DFT results

## a single Zn adatom on monolayer 1T-SnS2
r²SCAN+rVV10 results
remark: may depend on the cell and k-mesh
closest S separation at the diffusion saddle point (lowest-barrier hop): 2.22 Å
height above the topmost atom of the clean surface at the saddle point of the lowest-barrier hop: 0.72 Å
atoms-in-molecules (AIM) charge at the saddle point of the minimum-barrier hop: 0.89 e
absolute Hirshfeld spin moment of the adatom at the saddle point of the easiest hop: 0.01 Bohr magnetons